Computed values

CuCaAs (space group P63/mmc)
functional: r2SCAN with spin–orbit coupling
remark: The undoped crystal's own electrons and holes change the coefficient by 10 μV/K or more up to 10¹⁹ per cm³ at 300 K, up to 10¹⁹ at 600 K and up to 10²⁰ at 900 K, and the second set's often at heavier doping and lower temperature too. Those values hang on the gap, and on giving electrons and holes the same relaxation time. r2SCAN usually makes a gap too narrow. HSE06 gives these bands a gap of 0.48 eV
intrinsic conductivity normalised by the relaxation time τ at 300 K: 0.58 ×10¹⁸ per Ω m s
intrinsic conductivity normalised by the relaxation time τ at 600 K: 3.4 ×10¹⁸ per Ω m s
intrinsic conductivity normalised by the relaxation time τ at 900 K: 8.3 ×10¹⁸ per Ω m s

BaBS3 (space group P1)
functional: r2SCAN and r2SCAN+rVV10
remark: signs depend on the cell's orientation
ionic contribution to the Pockels coefficient r22: 1.14 pm/V
ionic contribution to the Pockels coefficient r52: 2.14 pm/V
ionic contribution to the Pockels coefficient r42: 0.75 pm/V
ionic contribution to the Pockels coefficient r62: 0.33 pm/V
ionic contribution to the Pockels coefficient r12: -0.41 pm/V
ionic contribution to the Pockels coefficient r43: -0.62 pm/V